Calculated properties

When Hf₂TiAlB₄ (P6₃/mmc) is calculated with DFT-r2SCAN, the net magnetization is 0.00 μB per atom.
When LiBiTeSe (R3m) is calculated with r2SCAN+rVV10, the net magnetization is 0.00 μB per atom.
We ran r2SCAN+rVV10 on LiSr₄AgAs₂Te₂ (Pmmn) and found that its net magnetization is 0.00 μB per atom.
When ZrTi₄N₅ (I4/m) is calculated with DFT-r2SCAN, the net magnetization is 0.00 μB per atom.
When AlVSiO5 (Pnma) is calculated with DFT-HSE06, the net magnetization is 0.00 μB per atom.
When moly disilicide (MoSi₂) (Fddd) is calculated with DFT-r2SCAN, the net magnetization is 0.00 μB per atom.
When CsPd₉Te₄ (I4/mcm) is calculated with DFT-r2SCAN, the net magnetization is 0.00 μB per atom.
We ran DFT-r2SCAN on dicopper telluride (Cu₂Te) (C2/m) and found that its net magnetization is 0.00 μB per atom.
When Sr₂HfGeO₆ (I4/m) is calculated with DFT-HSE06, the net magnetization is 0.00 μB per atom.
We ran DFT-r2SCAN on WRh₃ (P6₃/mmc) and found that its net magnetization is 0.00 μB per atom.
When Sb3Te2S2 (C2/m) is calculated with r2SCAN+rVV10, the net magnetization is 0.00 μB per atom.
We ran r2SCAN+rVV10 on PaS2Br (Cmcm) and found that its net magnetization is 0.00 μB per atom.
When BiSb₃Te₆ (R3̄m) is calculated with r2SCAN+rVV10, the net magnetization is 0.00 μB per atom.
When BaIrGe (P4/nmm) is calculated with DFT-r2SCAN (remark: the magnetic order is undecided), the net magnetization is 0.12 μB per atom.
We ran r2SCAN+rVV10 on Li₂MgO₂ (P6₃/mmc) and found that its net magnetization is 0.00 μB per atom.
When ScIrZn (Cmcm) is calculated with DFT-r2SCAN, the net magnetization is 0.00 μB per atom.